{"formula": "LaPdIn4", "sg": "Cmcm", "case": "(112) surface", "xc": "r2SCAN", "surface energy [J/m2]": 0.79}
{"formula": "alpha-zirconium diantimonide (010)", "xc": "r2SCAN", "surface energy [J/m2]": 0.91}
{"formula": "CdZn4Te5", "sg": "P3m1", "case": "(10-11) surface", "xc": "r2SCAN", "remark": "may be polar", "surface energy [J/m2]": 0.34}
{"formula": "Cu11Sb3 (011)", "sg": "Amm2", "xc": "r2SCAN", "surface energy [J/m2]": 0.73}
{"formula": "Cd2SiTe4 (101)", "sg": "I-42m", "xc": "r2SCAN", "surface energy [J/m2]": 0.22}
{"formula": "Sc4Bi3Te", "sg": "Cmmm", "case": "(201) surface", "xc": "r2SCAN", "surface energy [J/m2]": 0.45}
{"formula": "Co2GaGe", "sg": "Fm-3m", "case": "(110) surface", "xc": "r2SCAN", "surface energy [J/m2]": 1.20}
{"formula": "HfAu2 (121)", "sg": "Immm", "xc": "r2SCAN", "surface energy [J/m2]": 1.57}